First-principles data

ordered Hg0.5Zn0.5S(11-20) slab (space group P3m1), thickness t = 8.0 Å by rev-vdW-DF2 -> E_vac − E_VBM 6.08 eV
ε-FeSi by PBE -> cell volume per atom 11.1 Å³ per atom